Mg2Rh4TlPb (P4/mmm) | DFT-r2SCAN | resistivity at 300 K of a square wire 8 nm wide in r2SCAN: 35.0 μΩ cm